Simulation summary

[GGA-PBEsol] AuLaSn (#216) (remark: without LO-TO splitting): highest optical phonon frequency at Γ = 139 cm⁻¹
[HSE06] Ge5Pb3 (#160): DOS near EF (about ±0.2 eV) = 0.286 states/eV per atom
[GGA-PBEsol] Cd3STe2 (P-3m1): formation energy per atom = -0.3 eV atom⁻¹
[PBEsol+D3] Ag5Sr (#216): DOS near EF (about ±0.2 eV) = 0.507 states/eV per atom